Compound	Space group	System	Method	Remark	Result
low-density amorphous InGaZnO₄ (5.24 g/cm³)	-	Ga atom (neighbours O at 1.84, 1.85 and 1.94 Å; H at 1.58 Å; nearest metal Ga at 3.02 Å; 1.58 Å from the defect) at an O vacancy holding one H (charge -1; as H on metal; the missing O was bonded to 2 Ga and 1 Zn; nearest metals Ga at 1.8 Å, Zn at 2.0 Å, Ga at 2.8 Å, Zn at 3.1 Å and Zn at 3.6 Å)	HSE06 ΔSCF on r²SCAN geometries	not checked against measurements; a learned potential made the glass; it may ionize in a larger cell; metals trap two of the electrons, and in HSE06 such forms are almost never as stable as charge +1; without the cell's charged background, about 0.2 eV higher per unit of positive charge	Ga 2p core-level binding energy shift relative to the Ga average in the defect-free film 0.25 eV
amorphous Ga2O3	-	Ga atom (neighbours O at 1.89, 1.96, 2.04 and 2.07 Å; H at 1.52 Å; nearest metal Ga at 2.86 Å; 1.52 Å from the defect) at interstitial H (charge -1; as H on metal; nearest metals Ga at 1.5 Å, Ga at 2.9 Å, Ga at 2.9 Å, Ga at 3.0 Å and Ga at 3.3 Å)	r²SCAN ΔSCF	not checked against measurements; a learned potential made the glass; usually not the lowest form at this charge; without the cell's charged background, about 0.2 eV higher per unit of positive charge	Ga 2p core-level binding energy shift relative to the Ga average in the defect-free film -0.83 eV
amorphous In-Ga-Zn oxide (In:Ga:Zn = 1:4:1)	-	Ga atom (neighbours O at 1.81, 1.83, 1.83 and 1.87 Å; nearest metal Ga at 2.89 Å), defect-free, quenched sample 1	HSE06 ΔSCF on r²SCAN geometries	not checked against measurements; a learned potential made the glass	Ga 2p core-level binding energy shift relative to the Ga average in the defect-free film -0.01 eV
amorphous In-Ga-Zn oxide (In:Ga:Zn = 1:1:2)	-	Ga atom (with a share of the trapped electrons; neighbours O at 1.89, 1.92 and 1.93 Å; nearest metal Ga at 2.47 Å; 1.39 Å from the defect) at an O vacancy (charge 0; the missing O was bonded to 2 Ga and 1 Zn; nearest metals Ga at 1.4 Å, Ga at 1.4 Å, Zn at 2.1 Å, In at 3.1 Å and Zn at 3.2 Å)	LAK ΔSCF on r²SCAN geometries	not checked against measurements; a learned potential made the glass	Ga 2p core-level binding energy shift relative to the Ga average in the defect-free film 0.11 eV
diamond cubic Si	Fd-3m	interstitial Ga, charge +1, atom: Ga with 10 Si at 2.49 to 2.78 Å, part of the defect	HSE06 ΔSCF on r²SCAN geometries	such values missed their lab check, which had only other elements; one k-point can split like atoms by about 0.3 eV	Ga 2p XPS chemical shift vs. Ga on the Si site (q = -1) 1.79 eV
In-Ga-Zn oxide (amorphous, 2:1:2 metal atomic ratio)	-	Ga atom (with a share of the trapped electrons; neighbours O at 1.90, 1.93, 1.93 and 2.11 Å; nearest metal Zn at 2.52 Å; 1.67 Å from the defect) at an O vacancy (charge 0; the missing O was bonded to 1 In, 1 Ga and 2 Zn; nearest metals Zn at 1.5 Å, Ga at 1.7 Å, In at 1.9 Å, Zn at 2.6 Å and Zn at 3.6 Å)	HSE06 ΔSCF on r²SCAN geometries	not checked against measurements; a learned potential made the glass	Ga 2p core-level binding energy shift relative to the Ga average in the defect-free film -0.20 eV
In-Ga-Zn oxide (amorphous, 1:3:6 metal atomic ratio)	-	Ga atom (neighbours O at 1.82, 1.84 and 1.85 Å; H at 1.70 Å; nearest metal Zn at 2.95 Å; 1.7 Å from the defect) at an O vacancy holding one H (charge +1; as H on metal; the missing O was bonded to 1 In, 1 Ga and 2 Zn; nearest metals Ga at 1.9 Å, Zn at 2.0 Å, Zn at 2.4 Å, In at 2.8 Å and Zn at 3.6 Å)	r²SCAN ΔSCF	not checked against measurements; a learned potential made the glass; without the cell's charged background, about 0.2 eV higher per unit of positive charge	Ga 2p core-level binding energy shift relative to the Ga average in the defect-free film 0.39 eV
In-Ga-Zn oxide (amorphous, 1:3:2 metal atomic ratio)	-	Ga atom (with a share of the trapped electrons; neighbours O at 1.83, 1.90 and 1.99 Å; nearest metal In at 2.57 Å; 2.92 Å from the defect) at interstitial H (charge -1; as a hydroxyl; nearest metals Zn at 2.4 Å, Zn at 2.5 Å, Zn at 2.8 Å, In at 2.9 Å and Ga at 2.9 Å)	HSE06 ΔSCF on r²SCAN geometries	not checked against measurements; a learned potential made the glass; metals trap two of the electrons, and in HSE06 such forms are almost never as stable as charge +1; without the cell's charged background, about 0.2 eV higher per unit of positive charge	Ga 2p core-level binding energy shift relative to the Ga average in the defect-free film -0.58 eV
amorphous ternary oxide containing indium and gallium in a mole ratio of 1 to 5	-	Ga atom (neighbours O at 1.87, 1.92, 1.98 and 2.00 Å; H at 1.68 Å; nearest metal Ga at 2.95 Å; 1.68 Å from the defect) at an O vacancy holding two H (charge 0; as two H on metals; the missing O was bonded to 1 In and 3 Ga; nearest metals Ga at 2.1 Å, Ga at 2.1 Å, In at 2.3 Å, Ga at 2.8 Å and In at 3.5 Å)	r²SCAN ΔSCF	not checked against measurements; a learned potential made the glass	Ga 2p core-level binding energy shift relative to the Ga average in the defect-free film -0.35 eV
amorphous ternary oxide containing indium and gallium in a mole ratio of 1 to 1	-	Ga atom (neighbours O at 1.86, 1.88, 1.90, 1.98 and 1.98 Å; nearest metal Ga at 2.88 Å; 3.92 Å from the defect) at an O vacancy (charge +2; the missing O was bonded to 2 In and 1 Ga; nearest metals In at 2.1 Å, In at 2.7 Å, Ga at 3.0 Å, Ga at 3.1 Å and Ga at 3.2 Å)	r²SCAN ΔSCF	not checked against measurements; a learned potential made the glass; includes a lasting rearrangement of the glass; without the cell's charged background, about 0.2 eV higher per unit of positive charge	Ga 2p core-level binding energy shift relative to the Ga average in the defect-free film -0.39 eV
In-Ga-Zn oxide (amorphous, 2:3:1 metal atomic ratio)	-	Ga atom (neighbours O at 1.79, 1.80, 1.87 and 1.91 Å; nearest metal Zn at 2.93 Å; 2.42 Å from the defect) at interstitial H (charge +1; as a hydroxyl; nearest metals Ga at 2.4 Å, Ga at 2.5 Å, Ga at 2.8 Å, Ga at 2.8 Å and In at 3.2 Å)	HSE06 ΔSCF on r²SCAN geometries	not checked against measurements; a learned potential made the glass; without the cell's charged background, about 0.2 eV higher per unit of positive charge	Ga 2p core-level binding energy shift relative to the Ga average in the defect-free film 0.47 eV
amorphous In-Ga-Zn oxide (In:Ga:Zn = 5:1:3)	-	Ga atom (neighbours O at 1.89, 1.91, 2.00 and 2.03 Å; H at 1.73 Å; nearest metal In at 3.08 Å; 1.73 Å from the defect) at an O vacancy holding two H (charge +2; as one H on metal and a hydroxyl; the missing O was bonded to 3 In and 1 Ga; nearest metals Ga at 1.8 Å, In at 2.3 Å, In at 2.3 Å, In at 2.3 Å and In at 3.5 Å)	r²SCAN ΔSCF	not checked against measurements; a learned potential made the glass; without the cell's charged background, about 0.2 eV higher per unit of positive charge	Ga 2p core-level binding energy shift relative to the Ga average in the defect-free film 0.40 eV
amorphous Ga-Zn oxide (Ga:Zn = 1:2)	-	Ga atom (with a share of the trapped electrons; neighbours O at 1.82, 1.96 and 1.97 Å; nearest metal Ga at 2.42 Å; 1.64 Å from the defect) at an O vacancy (charge 0; the missing O was bonded to 2 Ga and 2 Zn; nearest metals Ga at 1.6 Å, Ga at 1.7 Å, Zn at 2.6 Å, Zn at 2.8 Å and Zn at 3.3 Å)	HSE06 ΔSCF on r²SCAN geometries	not checked against measurements; a learned potential made the glass; includes a lasting rearrangement of the glass	Ga 2p core-level binding energy shift relative to the Ga average in the defect-free film -0.18 eV
In-Ga-Zn oxide (amorphous, 4:1:1 metal atomic ratio)	-	Ga atom (neighbours O at 1.83, 1.83, 1.84 and 1.92 Å; nearest metal In at 2.93 Å), non-defective cell, melt-quench realization 4	LAK ΔSCF on r²SCAN geometries	not checked against measurements; a learned potential made the glass	Ga 2p core-level binding energy shift relative to the Ga average in the defect-free film 0.16 eV
wurtzite gallium mononitride	P6₃mc	nitrogen-site arsenic next to nitrogen-site phosphorus, charge 0, atom: Ga with 2 N at 1.91 Å, 1 P at 2.20 Å and 1 As at 2.25 Å, 2.2 Å from the defect	PBEsol ΔSCF on r²SCAN geometries	such values missed their lab check, which had only other elements	ΔBE(Ga 2p) vs. defect-free bulk -0.28 eV
amorphous Al2O3 on β-Ga2O3(-201)	-	Ga atom (bonded to 4 O at 1.77 to 2.08 Å; 5.0 Å from the defect's centre; 0.1 Å into the β-Ga2O3 from the interface) at an O vacancy with added H (charge +3; 4.6 Å into the β-Ga2O3 from the interface) in a stack	r²SCAN ΔSCF on HSE06 geometries	atoms' shifts narrowly missed their lab check; one small model of the interface; the glass has partly ordered; includes a wider rearrangement of the stack; atoms move off their sites; the passivant doesn't stay bonded at the defect	core-level Ga 2p binding-energy shift (relative to the mean line inside the β-Ga2O3 without the defect) 1.18 eV
In-Ga-Zn oxide (amorphous, 1:2:1 metal atomic ratio)	-	Ga atom (with a share of the trapped electrons; neighbours O at 1.88, 2.01 and 2.04 Å; nearest metal Ga at 2.52 Å; 1.55 Å from the defect) at an O vacancy (charge 0; the missing O was bonded to 3 Ga; nearest metals Ga at 1.5 Å, Ga at 1.7 Å, Ga at 2.6 Å, Ga at 3.4 Å and Zn at 3.4 Å)	HSE06 ΔSCF on r²SCAN geometries	not checked against measurements; a learned potential made the glass	Ga 2p core-level binding energy shift relative to the Ga average in the defect-free film -0.01 eV
amorphous HfO2 on amorphous InGaZn4O7	-	Ga atom (bonded to 3 O at 1.86 to 1.90 Å and 1 N at 1.96 Å; bonded to the added N; 0.3 Å into the amorphous InGaZn4O7 from the interface) at an O vacancy with added NH (charge +4; 0.4 Å into the amorphous InGaZn4O7 from the interface) in a stack	r²SCAN ΔSCF on HSE06 geometries	atoms' shifts narrowly missed their lab check; one small model of the interface; includes a wider rearrangement of the stack; atoms move off their sites; the passivant doesn't stay bonded at the defect	ΔBE(Ga 2p) vs. the interior mean of defect-free amorphous InGaZn₄O₇ 0.40 eV
a-Al₂O₃-coated a-InGa₃Zn₂O₈	-	Ga atom (bonded to 4 O at 1.81 to 1.90 Å; 0.5 Å into the amorphous InGa3Zn2O8 from the interface) in a stack	PBEsol ΔSCF on HSE06 geometries	atoms' shifts narrowly missed their lab check; one small model of the interface	Ga 2p binding energy shift relative to the average inside the amorphous InGa₃Zn₂O₈ 0.13 eV; initial-state Ga 2p core-level shift with respect to the average line position inside the a-InGa₃Zn₂O₈ 0.08 eV; final-state screening component of the Ga 2p XPS shift from the mean line in the bulk-like region of the amorphous InGa₃Zn₂O₈ 0.05 eV
amorphous ternary oxide containing gallium and zinc in a mole ratio of 2 to 1	-	Ga atom (neighbours O at 1.80, 1.88, 1.88 and 1.90 Å; nearest metal Zn at 3.04 Å), non-defective cell, melt-quench realization 2	HSE06 ΔSCF on r²SCAN geometries	not checked against measurements; a learned potential made the glass	Ga 2p core-level binding energy shift relative to the Ga average in the defect-free film -0.21 eV
In-Ga-Zn oxide (amorphous, 1:1:4 metal atomic ratio)	-	Ga atom (with a share of the trapped electrons; neighbours O at 1.86, 1.88 and 1.93 Å; nearest metal Zn at 2.65 Å; 1.47 Å from the defect) at an O vacancy (charge 0; the missing O was bonded to 1 Ga and 2 Zn; nearest metals Ga at 1.5 Å, Zn at 1.7 Å, Zn at 1.7 Å, Zn at 3.4 Å and Zn at 3.4 Å)	HSE06 ΔSCF on r²SCAN geometries	not checked against measurements; a learned potential made the glass	Ga 2p core-level binding energy shift relative to the Ga average in the defect-free film 0.00 eV
amorphous ternary oxide containing gallium and zinc in a mole ratio of 5 to 1	-	nearest metal to an H on metal at an O vacancy holding two H (charge 0)	HSE06 ΔSCF on r²SCAN geometries	not checked against measurements; a learned potential made the glass	ΔEB(Ga 2p) relative to the Ga average in the defect-free film (mean of 4 sites where the atom is Ga) -0.04 eV; Ga 2p BE shift vs. the defect-free film's Ga mean (lowest of 4 Ga sites) -0.27 eV; Ga 2p chemical shift with respect to the average Ga 2p binding energy in the defect-free film, highest of 4 sites where that atom is gallium 0.20 eV; 1-sigma scatter of the Ga 2p core-electron binding energy shift (ΔCEBE) across 4 sites where the atom concerned is gallium 0.24 eV
CuAu-I ordered In₀.₅Ga₀.₅As	-	hydrogen interstitial next to the hydrogen interstitial, In and Ga in alternate (001) planes (the real alloy is mostly random), charge 0, atom: Ga with 4 As at 2.46 to 2.48 Å, 5.1 Å from the defect	HSE06 ΔSCF on r²SCAN geometries	such values missed their lab check, which had only other elements; one k-point can split like atoms by about 0.3 eV	ΔBE(Ga 2p) vs. defect-free bulk -0.04 eV